Computed values

Compound & Symmetry & Theory & Remark & Enthalpy of mixing ΔH$_{mix}$ from the R$\bar{3}$m end members InGeTe and InPbTe [meV atom⁻¹] \\
\hline
In$_{4}$Pb$_{3}$GeTe$_{4}$ & Cm & PET-OMAD-S (machine-learned potential) & doubtful: it includes the strain energy of another functional's geometry & 3.567 \\